crystal  space group  case  theory  remark  result
NiSi2  Fm-3m  antimony diffusion by exchange with a vacancy, on the Si sublattice, in a pair with one Si vacancy  PBEsol on r2SCAN geometries  not checked against measurements; an upper bound; activation energies built on it missed their lab check  Em (3D) 1.43 eV; peak energy of the highest impurity–vacancy exchange step, measured from the most strongly bound impurity–vacancy pair 0.97 eV
IrO2  P42/mnm  rhenium diffusion by exchange with a vacancy, on the Ir sublattice, in a pair with one Ir vacancy  optB86b-vdW on r2SCAN geometries  not checked against measurements; a lower path may be missing; activation energies built on it missed their lab check  Em (3D) 5.36 eV; peak energy of the highest impurity–vacancy exchange step, measured from the most strongly bound impurity–vacancy pair 5.17 eV
Al2Pt  Fm-3m  tungsten diffusion by exchange with a vacancy, on the Al sublattice, in a pair with one Al vacancy  RPBE on r2SCAN geometries  not checked against measurements; activation energies built on it missed their lab check  Em (3D) 1.53 eV; peak energy of the highest impurity–vacancy exchange step, measured from the most strongly bound impurity–vacancy pair 1.53 eV
zinc-blende ZnS  F-43m  Pd migration by the interstitial mechanism, path: the lowest for long-range travel, charge 0  HSE06  not checked against measurements  Em 0.40 eV; migration volume (positive if pressure raises the barrier) 4.2 Å^3; dE_m/dε for in-plane biaxial strain, (001) plane (ε > 0 in tension, min. over orientations) -17 meV/%; dE_m/dε for in-plane biaxial strain, (001) plane (ε > 0 in tension, max. over orientations) -15 meV/%; smallest signed change in migration barrier per unit tensile strain over all orientations, uniaxial stress along [110] -19 meV/%; maximum strain derivative of the migration barrier over orientations, uniaxial stress along [110] (tensile strain positive) 4 meV/%
Ta5N6  P63/mcm  Ir migration by the interstitial mechanism  optB86b-vdW on r2SCAN geometries  not checked against measurements; may be a little too low, as the path may rely on the cell's periodic images  in-plane migration barrier, (001) plane 2.95 eV; upper bound on the 3D migration barrier 4.07 eV; formation energy of the highest transition state for Ir migration, referenced to bulk Ir 8.38 eV
diffusion of the pair of substitutional Cl and a vacancy on Al sites along the Σ11 (113)[1-10] symmetric tilt grain boundary in L12 Al3Sc  -  -  PBEsol  not checked against measurements; a lower path may exist  migration energy barrier in the [1-10] direction 1.70 eV; migration energy barrier in the [33-2] direction 1.92 eV; migration barrier along the easiest direction, referenced to bulk 0.19 eV; migration barrier in the easiest direction minus the bulk's, plus the segregation energy -0.71 eV
CHf  Fm-3m  interstitial chromium diffusion  optB86b-vdW on r2SCAN geometries  not checked against measurements  Em (3D) 1.28 eV; formation energy of the highest transition state for Cr migration, referenced to bulk Cr 8.22 eV
Ti3SiC2  P63/mmc  Ag migration by the interstitial mechanism  HSE06 on r2SCAN geometries  not checked against measurements; a hybrid on so coarse a k-mesh is unreliable in a metal  in-plane migration barrier, (001) plane 0.05 eV